DFT results

compound & space group & theory & permittivity at 633 nm (ε1) & permittivity at 633 nm (ε2) \\
\hline
tetragonal ZrMnPt$_{2}$ & I4/mmm & r²SCAN & -4.8 & 24 \\
tetragonal La$_{2}$MgNi$_{4}$Ga$_{3}$ & P$\bar{4}$m2 & r²SCAN & -9.6 & 17 \\
orthorhombic Sc$_{3}$RhZn$_{2}$ & Cmmm & r²SCAN & -0.99 & 14 \\
orthorhombic Ca$_{2}$Ni$_{2}$In & Immm & r²SCAN & -5.0 & 16 \\
orthorhombic MgZr$_{2}$In$_{3}$ & Cmmm & r²SCAN & 7.1 & 19 \\
trigonal Ca$_{3}$Pd$_{4}$Bi$_{2}$As$_{2}$ & P$\bar{3}$m1 & r²SCAN & 2.8 & 26 \\
orthorhombic Ti$_{4}$Sn$_{2}$N & Pbam & r²SCAN & 1.8 & 19 \\
monoclinic Hf$_{2}$NiSn & P2$_{1}$/m & r²SCAN & -0.15 & 13 \\
orthorhombic CaLa$_{5}$Ag$_{6}$ & Cmmm & r²SCAN & -2.2 & 11 \\
orthorhombic BaAgSi & Immm & r²SCAN & -3.7 & 9.1 \\
HfTiMn2 & P4/mmm & r²SCAN & 0.47 & 11 \\
YZrCu & Cmcm & r²SCAN & -5.9 & 19 \\